{"compound": "Nb5Al3", "space_group": "I4/mcm", "method": "PBEsol", "V/N [Å3/atom]": 16.9}
{"compound": "Nb2Fe3Al", "space_group": "P63/mmc", "method": "HSE06", "V/N [Å3/atom]": 14.6}
{"compound": "K3F2Br", "space_group": "Immm", "method": "HSE06", "V/N [Å3/atom]": 25.9}
{"compound": "Cd3BeS2Te2", "space_group": "Pm", "method": "r2SCAN", "V/N [Å3/atom]": 26.9}
{"compound": "KSr2BiO5", "space_group": "Immm", "method": "r2SCAN", "V/N [Å3/atom]": 17.0}
{"compound": "HoCu2Si2", "space_group": "I4/mmm", "method": "MACE-MPA-0 (machine-learned potential)", "V/N [Å3/atom]": 15.8}
{"compound": "Ta2Te2Se", "space_group": "Pm", "method": "r2SCAN", "V/N [Å3/atom]": 26.5}
{"compound": "RhPtGe", "space_group": "F-43m", "method": "PET-OMat-S (machine-learned potential)", "V/N [Å3/atom]": 16.3}